According to vdW-DF-cx, Co2FePt (P4/mmm) has a total magnetic moment per atom of 1.6 μ_B/atom. At the HSE06+D3 level, CCl3F3Si (C2/m) (3 GPa) shows a lowest q = 0 optical phonon frequency ν_opt (minus sign if imaginary) of 23.99 1/cm.